Calculated properties

HSE06 hybrid DFT gives Sr6N2BiSb (space group Fm-3m) (remark: doubtful: it includes the strain energy of another functional's geometry) a ΔE_mix vs. Pm3̄m Sr₃NBi and Pm3̄m Sr₃NSb of 0.775 meV per atom.